First-principles data

r²SCAN-D4//ωB97X-D3(BJ) gives the gas-phase dissociative electron attachment e⁻ + AlMe(SiMe3) → Al(SiMe3)⁻ + CH3 (remark: not checked against measurements) a thermochemical threshold energy at 0 K of 1.54 eV.

PBEsol on HSE06 geometries predicts that a vacant oxygen site (VO) in HfZrO4 in Pc (polar orthorhombic phase, Hf and Zr in alternate (001) planes, charge -1, spin 1/2, on the O site with 2 Hf and 2 Zr at a mean 2.19 Å, about C1 symmetry, nucleus: Hf with 6 O at 2.05 to 2.21 Å, 3.26 Å from the atom with the most spin) (remark: hardly checked against measurements for such a metal; the isotropic part lacks core polarization) has an isotropic ¹⁷⁷Hf hyperfine coupling a of 1.55 MHz and an axial ¹⁷⁷Hf hyperfine coupling b (A∥ = a + 2b) of 3.87 MHz.

scalar-relativistic r²SCAN predicts that an isolated pair of neutral Mo and Ru atoms (lowest electronic state found, spin-unrestricted) has an expectation value of S² (1.3 Å apart) of 2.01, an expectation value of S² (1.4 Å apart) of 2.09, an expectation value of S² (1.5 Å apart) of 2.29, an expectation value of S² (1.6 Å apart) of 2.22, an expectation value of S² (1.8 Å apart) of 2.17 and an expectation value of S² (2 Å apart) of 2.30.

r2SCAN predicts that a lithium atom occupying a zinc lattice site (LiZn) in ZnO (defect charge of -1) (remark: such values missed their lab check) has an initial-state O 1s binding-energy shift from the perfect crystal (mean over 4 atoms 2.0 Å from the defect's centre) of -1.08 eV.

B3LYP-D4/C-PCM gives the second transition state in the aqueous oxidation of the In-P bond of In(OH)2(H2O)-PH2 (a cluster model of InP) by HO2⁻ (3 further explicit waters, etchant at 1 mol/L, multistep oxidation; at this point: In-O forms) a In-P distance (bond to the leaving group) of 2.561 Å, a magnitude of the imaginary frequency of 67 cm-1, a In-O distance (forming bond) of 3.040 Å and an angle between the forming bond and the bond to the leaving group of 73 degrees.

ωB97M-V//ωB97X-D3(BJ) gives the gas-phase ion-pair formation e⁻ + SnMe(vinyl) → SnMe⁺ + C2H3⁻ + e⁻ (remark: not checked against measurements) a thermochemical threshold energy at 0 K of 8.80 eV.

r²SCAN+rVV10 gives wurtzite AlN with Mg on 16.7% of the cation sites and Si on 16.7% of the cation sites ((0001) film at -1% biaxial strain, one quasi-random Al32Mg8Si8N48 cell) (remark: not checked against measurements) a longitudinal sound speed along c at open circuit of 10.97 km/s.

rev-vdW-DF2 gives the reaction Pt(CH3)3(Cp)* → Pt(CH3)3* + (Cp)* on Si-terminated PtSi(011) (axes b < a < c) (remark: this method puts whole depositions too far uphill) a reaction energy (each species adsorbed separately) of -1.96 eV.

HISS gives O-vacancy defect near the interface between Al2O3 and Ge(001) (interface 1: Al2O3/top Ge(001) face, depth into amorphous Al2O3: 1.4 Å, site coordination: 1 Al + 1 Ge) (remark: one site in one model; includes a wider rearrangement of the stack; not converged with the cell's size; a lower structure may be missing; the same calculation in HSE06 missed its lab check) a transition level above valence band of Ge (+2/0) of 0.19 eV.

HSE06 gives a sulfur atom occupying an oxygen lattice site (SO) in monoclinic HfO2 in P21/c (charge +1, spin 1/2, on the O site with 3 Hf at a mean 2.08 Å, about C1 symmetry, nucleus: O with 3 Hf at 2.06 to 2.15 Å, 3.0 Å from the atom with the most spin) (remark: this charge is never the stable one) an isotropic ¹⁷O hyperfine coupling a of -6.87 MHz, an axial ¹⁷O hyperfine coupling b (A∥ = a + 2b) of -4.12 MHz, a quadrupole coupling eQVzz/h of ¹⁷O of 1.92 MHz, a field-gradient asymmetry η of 0.48, a net spin on the atom (in its Voronoi cell) of 0.027 electrons and a net s spin on the atom (in its PAW sphere) of 0.001 electrons.

PBEsol gives the band of the antisymmetric N-H stretch of NH2 bonded to Hf and Si (one mode per cell) at the reacting site after the step N-H* + HfCl4 → N-HfCl3* + HCl on Si(100)-(2×1), with one NH2 and one H on each dimer, and every NH2 on the same side of the row (1.2 nm² cell) (remark: not checked against measurements; the product may have lower forms) an infrared intensity (per cell, field normal to the surface) of 0.6 km/mol.

r²SCAN+rVV10//rev-vdW-DF2 gives H atom transfer from adsorbed CH3CCH to the Al-terminated RuAl(100) surface, leaving CH2CCH* (remark: the same calculation in rev-vdW-DF2 missed its lab check; the program warned about an electronic state) an activation barrier from the adsorbed reactant of 1.52 eV.